Simulation summary

## WMoSe4, sheet
PET-OMat-S (machine-learned potential) results
average in-plane Young's modulus of the sheet: 97.23 N/m

## WTe2 (tungsten telluride), two-dimensional (2D) nanosheet
DFT (PBE) results
average in-plane Young's modulus of the sheet: 85.40 N/m

## HfSSe, sheet
DFT-LDA results
average in-plane Young's modulus of the sheet: 77.53 N/m

## GeSb2S4, two-dimensional (2D) nanosheet
DFT (PBEsol) results
average in-plane Young's modulus of the sheet: 96.79 N/m

## GaS (gallium sulfide), two-dimensional (2D) nanosheet
DFT (PBE) results
average in-plane Young's modulus of the sheet: 76.49 N/m

## ZrSnS4 (zirconium tin sulfide), two-dimensional (2D) nanosheet
PET-OMat-S (machine-learned potential) results
average in-plane Young's modulus of the sheet: 57.30 N/m

## NbSeS, two-dimensional (2D) nanosheet
PET-OMAD-S (machine-learned potential) results
average in-plane Young's modulus of the sheet: 62.11 N/m

## Zr2S3Se, sheet
PET-MAD-S 1.6 (machine-learned potential) results
average in-plane Young's modulus of the sheet: 65.13 N/m

## GeSc2Te4, sheet
PET-OMAD-S (machine-learned potential) results
average in-plane Young's modulus of the sheet: 74.96 N/m

## SnSe (tin selenide), two-dimensional (2D) nanosheet
DFT (PBEsol) results
average in-plane Young's modulus of the sheet: 44.46 N/m

## Zn2PI, sheet
PBEsol+D3(BJ) results
average in-plane Young's modulus of the sheet: 58.25 N/m

## Sb, two-dimensional (2D) nanosheet
vdW-DF-cx results
average in-plane Young's modulus of the sheet: 33.63 N/m

## SrSnO2 (strontium tin oxide), two-dimensional (2D) nanosheet
DFT (PBEsol) results
average in-plane Young's modulus of the sheet: 33.36 N/m

## WSeS, two-dimensional (2D) nanosheet
GFN1-xTB (tight binding) results
average in-plane Young's modulus of the sheet: 110.5 N/m

## ordered In0.5Ga0.5S, two-dimensional (2D) nanosheet
DFT (PBE) results
average in-plane Young's modulus of the sheet: 61.76 N/m

## ordered MoSe1.5S0.5, two-dimensional (2D) nanosheet
GFN1-xTB (tight binding) results
average in-plane Young's modulus of the sheet: 75.33 N/m

## BiSbTe3, sheet
PET-OMAD-S (machine-learned potential) results
average in-plane Young's modulus of the sheet: 39.24 N/m

## TiS2, sheet
DFT (PBE) results
average in-plane Young's modulus of the sheet: 69.26 N/m

## GeSc2SeTe3, two-dimensional (2D) nanosheet
rVV10 results
average in-plane Young's modulus of the sheet: 81.21 N/m

## CNH6F, two-dimensional (2D) nanosheet
DFT (PBEsol) results
average in-plane Young's modulus of the sheet: 7.99 N/m

## SnSSe, two-dimensional (2D) nanosheet
r2SCAN meta-GGA results
average in-plane Young's modulus of the sheet: 68.74 N/m

## InGaSe2, sheet
PET-OMat-S (machine-learned potential) results
average in-plane Young's modulus of the sheet: 50.11 N/m

## SiSe2, sheet
MACE-MPA-0 (machine-learned potential) results
average in-plane Young's modulus of the sheet: 74.59 N/m

## BN, two-dimensional (2D) nanosheet
DFT (PBE) results
average in-plane Young's modulus of the sheet: 275.2 N/m